Calculated properties

Within r²SCAN ΔSCF, O$_{i}$-O$_{i}$ in InGaZnO$_{4}$ (No. 10) (Ga and Zn ordered in rows, charge -2, on the O site with 2 Ga at 1.89 to 1.90 Å and 2 Zn at 1.99 to 2.34 Å, atom: Ga with 6 O at 1.85 to 2.25 Å, 1.9 Å from the defect) (remark: such values missed their lab check, which had only other elements) is found to have a ΔE$_{B}$(Ga 2p) relative to the perfect crystal of -1.35 eV, an initial-state Ga 2p binding-energy shift with respect to the pristine crystal of -1.35 eV and a screening contribution to the Ga 2p binding-energy shift with respect to the pristine crystal of 0.00 eV.